Calculated properties

According to SevenNet-l3i5 (machine-learned potential), ScAl₃O₆ [Cm] has an average volume per atom of 10.6 Å3/atom.